When Re5Ni in P-62m is calculated with r²SCAN, the volume per atom is 14.0 Å3/atom.
We ran r²SCAN+U on monoclinic Li4Fe3O7 in C2/m, monoclinic and found that its net magnetization is 0.29 μB/atom.
We ran HSE06 on Au3I2Cl in Cmme and found that its theoretical Eg^dir is 2.56 eV.
When monoclinic Ca2TiTcO6 in P2_1/c, monoclinic is calculated with r²SCAN+U, the maximum local magnetic moment is 1.60 μ_B, the spontaneous magnetization is 0.00 T and the energetic preference for ferromagnetism over the lowest-lying alternative ordering is -55 meV per magnetic atom.
We ran HSE06 on Y2ScO3Cl3 in Cmme and found that its theoretical Eg^dir is 5.68 eV.
When monoclinic CuNi(SeO3)2 in P2_1/c, monoclinic is calculated with r²SCAN+U (remark: the magnetic order is undecided), the maximum local magnetic moment is 1.71 μ_B, the spontaneous magnetization is 0.10 T and the energetic preference for ferromagnetism over the lowest-lying alternative ordering is -7 meV per magnetic atom.
When triclinic CsMnVO4 in P1, triclinic is calculated with r²SCAN+U, the maximum local magnetic moment is 3.98 μ_B, the spontaneous magnetization is 0.00 T and the energetic preference for ferromagnetism over the lowest-lying alternative ordering is -6 meV per magnetic atom.
When tetragonal LiBiCu2F8 in I422, tetragonal is calculated with r²SCAN, the maximum local magnetic moment is 0.76 μ_B, the spontaneous magnetization is 0.00 T and the energetic preference for ferromagnetism over the lowest-lying alternative ordering is -2 meV per magnetic atom.
In the lab, CoF3 (rhombohedral VF3 type, R-3c) shows an ordered moment of 4.4 μB (for Co, neutron diffraction). When monoclinic CoF3 in C2/c, monoclinic is calculated with HSE06, the maximum local magnetic moment is 3.17 μ_B, the spontaneous magnetization is 0.00 T and the energetic preference for ferromagnetism over the lowest-lying alternative ordering is -135 meV per magnetic atom.
When monoclinic CuFe2CrS5 in Pm, monoclinic is calculated with r²SCAN, the maximum local magnetic moment is 3.46 μ_B, the spontaneous magnetization is 0.00 T, the absolute spin polarisation at the Fermi level is 0.0 % and the energetic preference for ferromagnetism over the lowest-lying alternative ordering is -188 meV per magnetic atom.
We ran harmonic phonons (r²SCAN+rVV10, with PBE+U's Born charges) on rhombohedral Li2Mn(OH)6 in R3, rhombohedral and found that its lowest zone-center optical phonon frequency from r2SCAN (imaginary modes shown as negative) is 94 cm^-1, its highest Γ-point phonon frequency without LO-TO splitting (r2SCAN) is 3728 cm^-1, its lowest phonon frequency at cell-doubling wave vectors from r2SCAN (negative values denote imaginary modes) is -71 cm^-1, its largest-magnitude imaginary frequency in the r2SCAN phonon spectrum (shown as negative, 0 if none) is -71 cm^-1 and its maximum phonon energy ħω_max (r²SCAN) is 3737 cm^-1.
When tetragonal SiAsH in I-4, tetragonal is calculated with HSE06, the theoretical Eg^dir is 2.67 eV.
We ran r²SCAN+U on tetragonal Rb2AgMnF6 in I4/mmm, tetragonal and found that its theoretical bandgap energy is 0.59 eV.
When orthorhombic GaBr in Pnma, orthorhombic is calculated with r²SCAN+rVV10, the ΔEf is -0.52 eV per atom.
When cubic PbSiF6 in Fm-3m, cubic is calculated with r²SCAN, the volume per atom is 17.8 Å3/atom.
When Gd3Si5 in P-62m is calculated with GGA-PBE, the net magnetization is 0.00 μB/atom.